Calculated properties

Compound; Case; Method; Length of the new O-In bond in the product [Å]; Length of the new H-P bond in the product [Å]
clean InP(111)A-2×2; "reaction H2O(g) → OH* + H* (dissociative adsorption; OH goes to the In atom and H to the P atom) at two bonded surface atoms (bare In and bare P), 1.80 nm² cell"; r²SCAN+rVV10; 2.03; 1.42